Relaxed structures from a DFT study of CH2CHCH2 adsorbed on Si-terminated IrSi(011) (axes b < a < c) precovered with 15.3 Si per nm²

They can include metastable forms and reference structures, such as a clean host or a free molecule. Learned potentials proposed many of the starting structures, and made any amorphous part.

A slab (C3H5Ir48Si72), relaxed in rev-vdW-DF2 with the first 48 atoms held:
128
Lattice="13.176 0 0 -5.5698 11.9409 0 0 0 25" pbc="T T F"
Si 6.923 2.416 6
Si -0.296 2.818 6
Si 2.237 5.401 6
Si 8.194 5.803 6
Si -2.449 8.386 6
Si 3.507 8.788 6
Si 6.04 11.371 6
Si -1.179 11.774 6
Ir 0.398 0.6 6.788
Ir 4.62 2.107 6.788
Ir 8.888 3.585 6.788
Ir -0.066 5.092 6.788
Ir 4.201 6.571 6.788
Ir 8.423 8.078 6.788
Ir -0.485 9.556 6.788
Ir 3.737 11.063 6.788
Ir 6.696 0.194 7.05
Ir 10.963 1.672 7.05
Ir 2.009 3.179 7.05
Ir 6.277 4.657 7.05
Ir -2.677 6.164 7.05
Ir 1.59 7.643 7.05
Ir 5.812 9.15 7.05
Ir -3.096 10.628 7.05
Si 2.703 0.961 7.837
Si 8.66 1.364 7.837
Si 11.193 3.947 7.837
Si 3.973 4.349 7.837
Si 6.506 6.932 7.837
Si -0.713 7.334 7.837
Si 1.82 9.917 7.837
Si 7.777 10.319 7.837
Si 12.434 0.724 8.916
Si 5.215 1.126 8.916
Si 7.747 3.709 8.916
Si 0.528 4.111 8.916
Si 3.061 6.694 8.916
Si 9.018 7.096 8.916
Si -1.625 9.68 8.916
Si 4.331 10.082 8.916
Ir 10.131 0.415 9.704
Ir 1.222 1.894 9.704
Ir 5.444 3.401 9.704
Ir 9.712 4.879 9.704
Ir 0.758 6.386 9.704
Ir 5.025 7.864 9.704
Ir -3.929 9.371 9.704
Ir 0.339 10.849 9.704
Ir -1.383 2.965 9.908
Ir 2.835 4.496 9.933
Ir 3.313 0.004 10.008
Ir 7.525 1.499 9.982
Ir 7.105 5.963 10.033
Ir -1.836 7.495 9.998
Ir 2.428 8.938 9.961
Ir 6.643 10.45 9.95
Si 3.509 2.308 10.686
Si 9.488 2.668 10.673
Si -1.176 5.259 10.661
Si 4.822 5.613 10.737
Si 7.296 8.262 10.729
Si 0.185 8.593 10.726
Si -4.555 11.596 10.74
Si 2.611 11.216 10.76
Si 0.114 2.012 11.809
Si 8.502 4.954 11.82
Si 1.363 5.483 11.828
Si 3.9 8.005 11.825
Si -3.373 8.375 11.848
Si -0.824 10.953 11.843
Si 5.141 11.32 11.79
Si 6.037 2.437 11.873
Ir 10.961 1.675 12.439
Ir -2.715 6.136 12.545
Ir 2.056 3.251 12.582
Ir -0.57 4.239 12.65
Ir 6.72 0.194 12.668
Ir 4.061 1.186 12.72
Ir 5.848 9.198 12.656
Ir -3.117 10.635 12.665
Ir 8.361 2.701 12.824
Ir 3.663 5.77 12.776
Ir 7.842 7.176 12.827
Ir 1.635 7.705 12.781
Ir -1.093 8.647 12.75
Ir 7.429 11.725 12.845
Ir 6.26 4.664 12.885
Ir 3.229 10.206 12.872
Si 10.419 3.848 13.512
Si 9.111 0.512 13.594
Si 1.78 1.008 13.624
Si 4.295 3.466 13.594
Si -0.48 6.458 13.593
Si 8.177 9.48 13.625
Si 0.829 9.934 13.583
Si 5.566 6.946 13.663
Si 11.911 1.293 14.586
Si 7.846 4.05 14.802
Si 9.452 5.862 14.758
Si 2.028 4.086 14.854
Si 4.843 9.139 14.875
Si 1.72 6.507 14.957
Si 2.504 8.754 15.035
Si 6.481 0.336 15.112
Si -2.932 10.37 15.086
Si 6.532 10.785 15.097
Si 4.405 1.423 15.206
Si -1.07 8.886 15.256
Si 5.741 4.932 15.355
Si 7.859 7.462 15.355
Si 8.404 1.731 15.546
Si 0.109 2.946 15.65
Si -1.855 4.399 15.739
Si 2.324 0.623 15.884
Si -0.501 6.576 16.032
Si 4.022 3.562 16.127
Si 0.824 10.08 16.106
Si 5.664 7.154 16.194
Si 8.308 9.578 16.174
Si 10.638 2.238 16.459
C 0.165 2.108 17.405
C 1.332 1.063 17.492
H 11.901 0.454 17.713
C 11.918 1.555 17.775
H 0.954 0.099 17.876
H 0.392 2.924 18.111
H 2.086 1.407 18.22
H 11.638 1.832 18.802

A slab (C3H5Ir48Si72), relaxed in rev-vdW-DF2 with the first 48 atoms held:
128
Lattice="13.176 0 0 -5.5698 11.9409 0 0 0 25" pbc="T T F"
Si 6.923 2.416 6
Si -0.296 2.818 6
Si 2.237 5.401 6
Si 8.194 5.803 6
Si -2.449 8.386 6
Si 3.507 8.788 6
Si 6.04 11.371 6
Si -1.179 11.774 6
Ir 0.398 0.6 6.788
Ir 4.62 2.107 6.788
Ir 8.888 3.585 6.788
Ir -0.066 5.092 6.788
Ir 4.201 6.571 6.788
Ir 8.423 8.078 6.788
Ir -0.485 9.556 6.788
Ir 3.737 11.063 6.788
Ir 6.696 0.194 7.05
Ir 10.963 1.672 7.05
Ir 2.009 3.179 7.05
Ir 6.277 4.657 7.05
Ir -2.677 6.164 7.05
Ir 1.59 7.643 7.05
Ir 5.812 9.15 7.05
Ir -3.096 10.628 7.05
Si 2.703 0.961 7.837
Si 8.66 1.364 7.837
Si 11.193 3.947 7.837
Si 3.973 4.349 7.837
Si 6.506 6.932 7.837
Si -0.713 7.334 7.837
Si 1.82 9.917 7.837
Si 7.777 10.319 7.837
Si 12.434 0.724 8.916
Si 5.215 1.126 8.916
Si 7.747 3.709 8.916
Si 0.528 4.111 8.916
Si 3.061 6.694 8.916
Si 9.018 7.096 8.916
Si -1.625 9.68 8.916
Si 4.331 10.082 8.916
Ir 10.131 0.415 9.704
Ir 1.222 1.894 9.704
Ir 5.444 3.401 9.704
Ir 9.712 4.879 9.704
Ir 0.758 6.386 9.704
Ir 5.025 7.864 9.704
Ir -3.929 9.371 9.704
Ir 0.339 10.849 9.704
Ir -1.37 2.995 9.948
Ir 2.831 4.481 9.931
Ir 6.651 10.463 9.938
Ir 3.318 0.014 10.031
Ir 7.537 1.508 10.002
Ir 7.103 5.947 10.026
Ir -1.835 7.513 10.028
Ir 2.425 8.948 9.965
Si -1.204 5.302 10.643
Si 3.515 2.308 10.739
Si 9.499 2.672 10.718
Si 7.321 8.252 10.672
Si 0.176 8.615 10.741
Si -4.544 11.589 10.739
Si 4.806 5.605 10.779
Si 2.618 11.22 10.77
Si 0.136 1.981 11.771
Si 8.549 4.971 11.846
Si 1.36 5.443 11.812
Si 3.856 7.974 11.813
Si 5.163 11.349 11.789
Si 6.074 2.454 11.876
Si -3.339 8.385 11.852
Si -0.793 10.978 11.86
Ir 10.991 1.68 12.486
Ir 5.841 9.156 12.511
Ir -0.577 4.133 12.61
Ir 6.762 0.209 12.697
Ir 2.084 3.228 12.676
Ir -2.69 6.147 12.688
Ir 7.847 7.199 12.749
Ir 1.6 7.683 12.716
Ir -3.089 10.622 12.704
Ir 4.104 1.221 12.808
Ir -1.057 8.679 12.803
Ir 8.402 2.748 12.904
Ir 6.269 4.707 12.887
Ir 3.626 5.77 12.882
Ir 3.268 10.211 12.918
Ir 7.462 11.7 12.873
Si 9.161 0.541 13.572
Si 1.745 1.036 13.617
Si 4.354 3.498 13.632
Si -0.449 6.396 13.57
Si 5.567 6.984 13.645
Si 8.168 9.458 13.577
Si 0.895 9.941 13.599
Si 10.461 3.873 13.695
Si 12.076 1.276 14.599
Si 0.17 3.369 14.816
Si 4.971 9.317 14.758
Si 7.916 4.091 14.872
Si 9.464 5.957 14.913
Si 2.16 6.749 14.896
Si 2.352 4.299 14.96
Si -2.785 10.086 15.047
Si 6.742 0.398 15.145
Si 4.735 1.522 15.225
Si 2.692 9.003 15.161
Si 6.723 10.83 15.197
Si 7.74 7.489 15.262
Si -0.774 8.944 15.306
Si 5.826 4.987 15.379
Si 2.788 0.392 15.571
Si 8.567 1.795 15.574
Si -0.016 6.747 15.816
Si 11.307 3.661 16.012
Si 5.574 7.242 16.126
Si 8.42 9.495 16.2
Si 0.975 10.242 16.232
Si 4.192 3.565 16.264
Si 10.71 1.469 16.67
C 10.149 6.136 16.716
H -2.726 7.186 16.887
C -1.963 5.154 17.215
H 9.211 6.004 17.286
C -0.585 5.822 17.377
H 0.197 5.089 17.641
H 10.91 4.745 18.196
H -0.622 6.562 18.198

A slab (C3H5Ir48Si72), relaxed in rev-vdW-DF2 with the first 48 atoms held:
128
Lattice="13.176 0 0 -5.5698 11.9409 0 0 0 25" pbc="T T F"
Si 6.923 2.416 6
Si -0.296 2.818 6
Si 2.237 5.401 6
Si 8.194 5.803 6
Si -2.449 8.386 6
Si 3.507 8.788 6
Si 6.04 11.371 6
Si -1.179 11.774 6
Ir 0.398 0.6 6.788
Ir 4.62 2.107 6.788
Ir 8.888 3.585 6.788
Ir -0.066 5.092 6.788
Ir 4.201 6.571 6.788
Ir 8.423 8.078 6.788
Ir -0.485 9.556 6.788
Ir 3.737 11.063 6.788
Ir 6.696 0.194 7.05
Ir 10.963 1.672 7.05
Ir 2.009 3.179 7.05
Ir 6.277 4.657 7.05
Ir -2.677 6.164 7.05
Ir 1.59 7.643 7.05
Ir 5.812 9.15 7.05
Ir -3.096 10.628 7.05
Si 2.703 0.961 7.837
Si 8.66 1.364 7.837
Si 11.193 3.947 7.837
Si 3.973 4.349 7.837
Si 6.506 6.932 7.837
Si -0.713 7.334 7.837
Si 1.82 9.917 7.837
Si 7.777 10.319 7.837
Si 12.434 0.724 8.916
Si 5.215 1.126 8.916
Si 7.747 3.709 8.916
Si 0.528 4.111 8.916
Si 3.061 6.694 8.916
Si 9.018 7.096 8.916
Si -1.625 9.68 8.916
Si 4.331 10.082 8.916
Ir 10.131 0.415 9.704
Ir 1.222 1.894 9.704
Ir 5.444 3.401 9.704
Ir 9.712 4.879 9.704
Ir 0.758 6.386 9.704
Ir 5.025 7.864 9.704
Ir -3.929 9.371 9.704
Ir 0.339 10.849 9.704
Ir 2.423 8.953 9.946
Ir 6.646 10.46 9.944
Ir 3.32 0.015 10.012
Ir 7.528 1.501 10.009
Ir -1.361 2.995 9.961
Ir 2.84 4.494 9.988
Ir 7.113 5.964 10.012
Ir -1.84 7.491 10.01
Si 3.478 2.304 10.72
Si 9.521 2.659 10.672
Si -1.194 5.286 10.684
Si 4.833 5.633 10.719
Si 7.318 8.256 10.706
Si 0.152 8.629 10.712
Si -4.548 11.601 10.726
Si 2.615 11.21 10.782
Si 0.148 1.995 11.81
Si 8.54 4.972 11.819
Si 1.322 5.397 11.807
Si 3.87 7.988 11.793
Si 5.147 11.339 11.799
Si 6.018 2.424 11.854
Si -3.334 8.329 11.868
Si -0.805 10.938 11.851
Ir 10.988 1.659 12.502
Ir 1.581 7.67 12.585
Ir 5.835 9.161 12.55
Ir -3.106 10.616 12.578
Ir 6.707 0.183 12.723
Ir 8.288 2.672 12.745
Ir -0.595 4.192 12.741
Ir -2.69 6.101 12.683
Ir 4.068 1.205 12.76
Ir 2.05 3.241 12.774
Ir 6.222 4.707 12.802
Ir 3.605 5.759 12.797
Ir 7.864 7.198 12.797
Ir -1.071 8.613 12.801
Ir 7.446 11.698 12.842
Ir 3.24 10.198 12.94
Si 10.35 3.789 13.546
Si 9.136 0.537 13.591
Si 4.33 3.49 13.644
Si 5.558 6.982 13.618
Si 8.169 9.496 13.613
Si 0.848 9.901 13.596
Si 1.786 0.927 13.709
Si -0.387 6.423 13.719
Si 11.971 1.359 14.719
Si 0.416 3.158 14.666
Si 7.805 4.142 14.682
Si 2.231 6.698 14.657
Si 4.928 9.362 14.775
Si 9.434 5.878 14.869
Si -2.846 10.384 14.998
Si 2.342 4.374 15.1
Si 6.544 0.433 15.157
Si 4.456 1.453 15.226
Si 2.601 8.968 15.156
Si 6.656 10.955 15.227
Si 7.81 7.531 15.33
Si -1.048 8.906 15.318
Si 8.426 1.917 15.416
Si 5.77 5.018 15.354
Si 10.599 3.155 15.831
Si 2.43 0.57 15.981
Si -0.672 6.654 16.142
Si 5.599 7.273 16.101
Si 0.819 10.176 16.141
Si 8.41 9.615 16.152
Si 4.213 3.559 16.279
Si 10.593 5.379 16.875
C 0.398 6.466 17.757
H 2.006 7.98 17.818
H 0.301 5.395 18.01
C 1.8 6.914 17.96
C 2.789 6.112 18.378
H -0.27 7.005 18.459
H 2.615 5.05 18.574
H 3.797 6.491 18.552

A slab (Ir48Si72), relaxed in rev-vdW-DF2 with the first 48 atoms held:
120
Lattice="13.176 0 0 -5.5698 11.9409 0 0 0 25" pbc="T T F"
Si 6.923 2.416 6
Si -0.296 2.818 6
Si 2.237 5.401 6
Si 8.194 5.803 6
Si -2.449 8.386 6
Si 3.507 8.788 6
Si 6.04 11.371 6
Si -1.179 11.774 6
Ir 0.398 0.6 6.788
Ir 4.62 2.107 6.788
Ir 8.888 3.585 6.788
Ir -0.066 5.092 6.788
Ir 4.201 6.571 6.788
Ir 8.423 8.078 6.788
Ir -0.485 9.556 6.788
Ir 3.737 11.063 6.788
Ir 6.696 0.194 7.05
Ir 10.963 1.672 7.05
Ir 2.009 3.179 7.05
Ir 6.277 4.657 7.05
Ir -2.677 6.164 7.05
Ir 1.59 7.643 7.05
Ir 5.812 9.15 7.05
Ir -3.096 10.628 7.05
Si 2.703 0.961 7.837
Si 8.66 1.364 7.837
Si 11.193 3.947 7.837
Si 3.973 4.349 7.837
Si 6.506 6.932 7.837
Si -0.713 7.334 7.837
Si 1.82 9.917 7.837
Si 7.777 10.319 7.837
Si 12.434 0.724 8.916
Si 5.215 1.126 8.916
Si 7.747 3.709 8.916
Si 0.528 4.111 8.916
Si 3.061 6.694 8.916
Si 9.018 7.096 8.916
Si -1.625 9.68 8.916
Si 4.331 10.082 8.916
Ir 10.131 0.415 9.704
Ir 1.222 1.894 9.704
Ir 5.444 3.401 9.704
Ir 9.712 4.879 9.704
Ir 0.758 6.386 9.704
Ir 5.025 7.864 9.704
Ir -3.929 9.371 9.704
Ir 0.339 10.849 9.704
Ir -1.366 2.992 9.908
Ir 3.319 0.026 10.033
Ir 7.526 1.507 10.015
Ir 2.823 4.481 9.966
Ir 7.1 5.971 10.031
Ir -1.824 7.495 9.986
Ir 2.433 8.951 9.976
Ir 6.646 10.454 9.954
Si 9.521 2.662 10.639
Si 3.495 2.313 10.747
Si -1.144 5.251 10.725
Si 7.301 8.268 10.724
Si 0.182 8.604 10.743
Si -4.555 11.61 10.745
Si 4.808 5.618 10.76
Si 2.604 11.226 10.777
Si 0.15 2.091 11.792
Si 8.518 4.992 11.798
Si 1.366 5.511 11.847
Si 3.927 8.011 11.836
Si -3.339 8.397 11.828
Si 5.17 11.335 11.79
Si 6.029 2.456 11.867
Si -0.776 11.022 11.86
Ir 11.021 1.699 12.43
Ir -2.676 6.172 12.533
Ir 6.747 0.244 12.743
Ir 5.875 9.207 12.663
Ir -3.089 10.634 12.663
Ir 4.068 1.268 12.839
Ir 8.353 2.684 12.754
Ir 2.035 3.31 12.801
Ir 3.678 5.788 12.837
Ir 7.876 7.188 12.801
Ir 1.664 7.751 12.773
Ir -1.052 8.714 12.795
Ir -0.585 4.337 12.93
Ir 6.296 4.697 12.883
Ir 3.264 10.236 12.88
Ir 7.463 11.733 12.877
Si 10.332 3.863 13.388
Si 9.182 0.538 13.58
Si 1.75 1.007 13.614
Si 8.198 9.483 13.613
Si 0.878 9.982 13.611
Si 4.363 3.538 13.66
Si -0.398 6.587 13.662
Si 5.608 6.96 13.676
Si 11.959 1.325 14.645
Si 0.485 3.129 14.789
Si 7.973 4.064 14.763
Si 9.644 5.832 14.805
Si 5.006 9.142 14.928
Si 1.873 6.705 14.99
Si -2.764 10.162 15.022
Si 2.451 4.402 15.075
Si 2.656 8.915 15.066
Si 6.721 0.413 15.191
Si 6.666 10.816 15.173
Si 4.723 1.563 15.258
Si 7.991 7.443 15.32
Si -0.872 8.84 15.35
Si 5.919 4.967 15.384
Si 8.63 1.826 15.521
Si 2.775 0.449 15.623
Si -1.598 4.481 15.565
Si -0.283 6.61 16.115
Si 5.819 7.169 16.227
Si 8.457 9.551 16.18
Si 0.959 10.161 16.17
Si 4.289 3.611 16.34
Si 10.816 2.293 16.557
